First-principles data

With DFT (r2SCAN), we obtain for NpCa3N4 (I4/mmm) a mass density of 5.90 g/cc and a cohesive energy (E_coh) of 5.14 eV/atom.
With DFT (r2SCAN), we obtain for Ni3Co2YSi3 (Cmcm) a mass density of 6.50 g/cc, an energy above the convex hull of competing phases of 49 meV/atom, a cohesive energy (E_coh) of 5.21 eV/atom and an electronic DOS g(EF) of 0.59 per eV per atom.
Calculations on LiVO(PO4) (Pnma) with r²SCAN+U yield a mass density of 3.35 g/cc and an energy above the convex hull of competing phases of -37 meV/atom.
Calculations on Ti2FeO4 (C2/c) with r²SCAN+U yield a mass density of 4.50 g/cc and an energy above the convex hull of competing phases of 150 meV/atom.